| Crystal | Case | Theory | Remark | Electric quadrupole coupling constant C_Q of the O-17 nucleus [MHz] |
|---|---|---|---|---|
| a-InGaZnO4 (low density, 4.75 g/cc) | O atom (bonded to 2 In and 1 Zn; 2.96 Å from the defect) at an O vacancy (charge +2; the missing O was bonded to 2 In and 1 Ga; nearest metals Ga at 2.0 Å, In at 2.4 Å, Zn at 2.8 Å, Ga at 2.8 Å and In at 2.8 Å) | HSE06 on r2SCAN geometries | such values missed their lab check; a learned potential made the glass; includes a lasting rearrangement of the glass | 4.66 |